Simulation summary

| Compound | Space group | Case | Theory | Remark | Result |
|---|---|---|---|---|---|
| tetragonal Nb3MoRu2 | P4/mmm | - | HSE06 hybrid DFT | without LO-TO splitting | highest-frequency Γ mode without LO–TO splitting 266 cm⁻¹ |
| tetragonal CaAu2AlS4 | I-42m | - | DFT (PBEsol) | - | lowest optical-branch frequency at the BZ center (negative for an imaginary mode) -47.06 cm⁻¹ |
| trigonal NbTaSi2C4 | P3m1 | - | HSEsol | - | computed bandgap 0.0 eV |
| tetragonal Ti3Ru | P4/mmm | - | r2SCAN meta-GGA | - | DOS within ~0.2 eV of EF 1.187 states/eV per atom; avg. Fermi velocity vF 2.856 10⁵ m/s; Drude ħω_p (rms average over x, y and z) 4.453 eV; in-plane Drude plasma frequency 4.788 eV; unscreened plasma frequency along c 3.693 eV; mean ρ0 × λ over crystal directions 8.562 10⁻¹⁶ Ω m² |
| HgAl4Sb4S | R3m | - | PET-OMat-S (machine-learned potential) | - | lowest optical-branch frequency at the BZ center (negative for an imaginary mode) 22.09 cm⁻¹ |
| rhombohedral BeHgMg2Se4 | R3m | on the lattice of BeHgMg2S4 | evGW0@PBEsol | - | computed bandgap 2.1 eV |
| tetragonal HfAu | P4/nmm | on the lattice of TaAu | r2SCAN meta-GGA | doubtful | avg. Fermi velocity vF 4.471 10⁵ m/s |
| BaYAgS2Se | Cmcm | - | HSE06 hybrid DFT | without LO-TO splitting | highest-frequency Γ mode without LO–TO splitting 275 cm⁻¹ |